GGA-PBE gives the (11-20) surface plane of ZrNbN2 [P-6m2, No. 187] (6.1 Å thick film) a work function Φ of 3.7 eV.